First-principles data

formula	system	theory	remark	avg. bond length (stretching bonds) [angstrom]
α-cristobalite SiO2(101) with 4.9 single silanols per nm²	band of the O-H stretch of weakly hydrogen-bonded OH bonded to Si (one mode per cell) at the reacting site after the step O-H* + Hf(OiPr)4 → O-Hf(OiPr)3* + iPrOH, 1.6 nm² cell	GGA-PBEsol	another conformer than in r2SCAN+rVV10; the product may have lower forms	0.984
clean (100) face of germanium with p(2×2)-ordered buckled dimers	band of the antisymmetric C-H stretch of CH2 bonded to C and N (the higher in wavenumber of 2 such; 2 modes per cell) at the reacting site after the step Hf(NEtMe)4 → Hf(NEtMe)3* + NEtMe*, cell covering 1.3 square nanometres	GGA-PBEsol	another conformer than in r2SCAN+rVV10; the product may have lower forms	1.109
Si(001)-(2×1):H surface (termination intact outside the sites involved)	band of the antisymmetric Ge-H stretch of GeH3 bonded to Ge (2 modes per cell) at the reacting site after the step Ge2H6(g) → Ge2H5* + H* (at the two atoms of one dimer (bare Si and bare Si)), cell covering 2.4 square nanometres	rev-vdW-DF2	the product may have lower forms	1.540
bare Ru(0001)	band of the C-C stretch of CH bonded to two C and Ru (mixed with the bend of CH bonded to two C and Ru; the highest in wavenumber of 3 such; 2 modes per cell) at the reacting site before the step C5H5* → C5H4* + H* (earlier: Cp is adsorbed alone), 1.0 nm² cell	GGA-PBEsol	-	1.460
(0001)-oriented α-Al2O3 with a bare surface	band of the antisymmetric Al-O stretch of O bonded to three Al and Mo (the higher in wavenumber of 2 such; one mode per cell) at the reacting site after the step MoF6 → MoF5* + F*, cell covering 1.4 square nanometres	HSE06-D3(BJ)	the product may have lower forms	1.839
bare Mo(110) surface	band of the C-H stretch of CH3 bonded to C (the lower in wavenumber of 2 such; 2 modes per cell) at the reacting site after the step SiH3(NiPr2) → SiH3* + NiPr2*, cell covering 1.1 square nanometres	rev-vdW-DF2	the product may have lower forms	1.110
aminated monoclinic HfO2(001), with 3.8 bridging NH2 and 3.8 bridging OH per nm²	band of the N-H stretch of NH bonded to two Hf and Mo (one mode per cell) at the reacting site after the step N-H* + MoO2Cl2 → N-MoO2Cl* + HCl, 1.1 nm² cell	GGA-PBEsol	the product may have lower forms	1.027
OH-terminated amorphous InGaZnO4 (6.9 OH nm⁻²)	band of the Si-H stretch of SiH2 bonded to N and O (the higher in wavenumber of 2 such; one mode per cell) at the reacting site before the step O-H* + O-SiH2(NEt2)* → (O)2SiH2* + HNEt2 (earlier: SiH2(NEt2)2 binds at O-H and loses NEt2 as HNEt2), cell covering 1.2 square nanometres	GGA-PBEsol	one small patch, and a learned potential made the glass	1.499